Q: What does optB88-vdW//r²SCAN+rVV10 give for the reaction HfCpCl3 → C5H4Cl3Hf* + H* (by C-H scission; HfCpCl3 = trichloro(cyclopentadienyl)hafnium) at a full inhibitor layer of acetylacetone (enol) (bound by Hacac → C5H7O2* + ½ H2; 2.5 per nm²) on bare Ru(0001) (1.57 nm² cell) (remark: not checked against measurements; the inhibitors move aside, over an unknown barrier)?
A: The transition-state energy relative to the separated reactants is 0.08 eV, the activation energy E$_a$ referenced to the adsorbed state is 0.94 eV, the increase in TS energy caused by the inhibitor, relative to the uninhibited surface, each at its best site is 1.80 eV and the final-state energy with products adsorbed, relative to reactants at infinite separation is -0.77 eV.

Q: What does r²SCAN+rVV10 give for the reaction MoOF4 → MoF4* + O* at a full inhibitor layer of acetic acid (bound by AcOH → C2H3O2* + ½ H2; 7.4 per nm²), less one molecule per cell, on W(110) (clean surface) (cell footprint 1.48 nm²) (remark: not checked against measurements; the inhibitors move aside, over an unknown barrier)?
A: The transition-state energy relative to the separated reactants is -2.10 eV, the activation energy E$_a$ referenced to the adsorbed state is 0.03 eV, the increase in TS energy caused by the inhibitor, relative to the uninhibited surface, each at its best site is 2.17 eV and the final-state energy with products adsorbed, relative to reactants at infinite separation is -2.54 eV.

Task: estimate the rev-vdW-DF2//r²SCAN+rVV10 result for the reaction [C2H2N3]* + HfCl4 → Cl* + [C2H2N3]HfCl3 at a full inhibitor layer of 1,2,4-triazole (bound by triazole + OH* → C2H2N3* + H2O; 3.4 per nm²) on amorphous SiO$_2$ with 4.1 OH per 100 Å² of surface (cell footprint 1.45 nm²) (remark: not checked against measurements; an unconfirmed saddle; one patch of a glass that a learned potential made; the slab has a lower form).
Answer: transition-state energy relative to the separated reactants 0.42 eV and activation energy E$_a$ referenced to the adsorbed state 1.76 eV

Q: What does optB88-vdW//r²SCAN+rVV10 give for the reaction Hf(NMe2)4 → C8H23HfN4* + H* (by C-H scission, on the surface's metal atoms; Hf(NMe2)4 = tetrakis(dimethylamido)hafnium) at a full inhibitor layer of pyridine (bound by pyridine → C5H4N* + ½ H2; 4.5 per nm²), less one molecule per cell, on pristine (100) surface of TiN (cell footprint 1.78 nm²) (remark: not checked against measurements; a higher saddle may lie on the way)?
A: The transition-state energy relative to the separated reactants is 1.52 eV and the increase in TS energy caused by the inhibitor, relative to the uninhibited surface, each at its best site is 3.29 eV.

Q: What does r²SCAN+rVV10 give for the reaction RuCp2 → C10H9Ru* + H* (by C-H scission; RuCp2 = bis(cyclopentadienyl)ruthenium) at a full inhibitor layer of acetylacetone (enol) (bound by Hacac → C5H7O2* + ½ H2; 2.7 per nm²), less one molecule per cell, on bare Cu(111) (1.48 nm² cell) (remark: not checked against measurements; the inhibitors move aside, over an unknown barrier)?
A: The transition-state energy relative to the separated reactants is 0.33 eV, the activation energy E$_a$ referenced to the adsorbed state is 1.35 eV, the increase in TS energy caused by the inhibitor, relative to the uninhibited surface, each at its best site is 0.11 eV and the final-state energy with products adsorbed, relative to reactants at infinite separation is -0.65 eV.

Task: estimate the ωB97M-V//r²SCAN+rVV10 result for the reaction [C2H5O]* + MoO2Cl2 → Cl* + [C2H5O]MoO2Cl at a full inhibitor layer of ethanol (bound by EtOH + OH* → C2H5O* + H2O; 3.4 per nm²) on amorphous WO$_3$ with 4.1 OH/nm² (model of the native oxide on W) (cell footprint 1.46 nm²) (remark: not checked against measurements; from a constrained structure, not a true saddle; one patch of a glass that a learned potential made; the products lie above the transition state).
Answer: transition-state energy relative to the separated reactants 1.38 eV

Q: What does r²SCAN+rVV10 give for the reaction OH* + pyrrole → NC4H4* + H2O on amorphous Al$_2$O$_3$ with 7.2 OH per 100 Å² of surface (cell footprint 1.11 nm²) (remark: this method missed its lab check on barriers; one patch of a glass that a learned potential made; other bonds change too; the slab has a lower form)?
A: The transition-state energy relative to the separated reactants is 0.01 eV.

Task: estimate the HSE06-D3(BJ)//r²SCAN+rVV10 result for the reaction O-H* + Ru(EtCp)2 → O-Ru(EtCp)* + EtCpH (Ru(EtCp)2 = bis(ethylcyclopentadienyl)ruthenium) at a full inhibitor layer of (dimethylamino)trimethylsilane (bound by SiMe3(NMe2) + H* → SiC3H9* + C2H7N; 2.0 per nm²) on OH/NH-covered β-Si$_3$N$_4$(0001), with 6.0 OH nm⁻² and 6.0 NH nm⁻² (cell footprint 1.50 nm²) (remark: not checked against measurements; an unconfirmed saddle; the slab has a lower form).
Answer: transition-state energy relative to the separated reactants 3.00 eV, activation energy E$_a$ referenced to the adsorbed state 3.70 eV and increase in TS energy caused by the inhibitor, relative to the uninhibited surface, each at its best site 2.03 eV